{"compound": "LaPtGa3 (100) surface", "space_group": "I4mm", "system": "6.5 Å film", "method": "HSE06 hybrid DFT", "E_vac − EF [eV]": 3.99}
{"compound": "PdAl", "space_group": "P213", "system": "As substituting for Pd, 1 in 16", "method": "optB88-vdW", "remark": "doubtful: it includes the strain energy of another functional's geometry", "substitution energy [eV]": 2.65}
{"compound": "Ba4Ga3Ge", "space_group": "Pmm2", "method": "HSE06 hybrid DFT", "density of states within about 0.4 eV of the Fermi energy [states/eV per atom]": 0.700}
{"compound": "InB4N4P", "space_group": "R3m", "method": "MACE-MPA-0 (machine-learned potential)", "remark": "doubtful: it relaxed to a cell whose proportions differ from the given one's by over 8%", "formation energy per atom [eV/atom]": -0.25}
{"compound": "Zr2CoNi (010) surface", "space_group": "P21/m", "system": "6.0 Å film", "method": "r2SCAN meta-GGA", "density of states within about 0.2 eV of the Fermi energy [states/eV per atom]": 0.793}
{"compound": "SrYO (001) surface", "space_group": "C2/m", "system": "7.8 Å film", "method": "GAM", "remark": "doubtful: it includes the strain energy of another functional's geometry", "surface formation energy [J/m^2]": 0.69}
{"compound": "Cd4HgO5 (001) surface", "space_group": "I4/m", "system": "4.7 Å film", "method": "SevenNet-0 (machine-learned potential)", "surface formation energy [J/m^2]": 0.49}
{"compound": "TiPt2S2Se4", "space_group": "P-3m1", "system": "Cl substituting for Se (site 1 of 2), 1 in 16", "method": "HSE06+D3(BJ)", "remark": "doubtful: it includes the strain energy of another functional's geometry", "substitution energy [eV]": 0.62}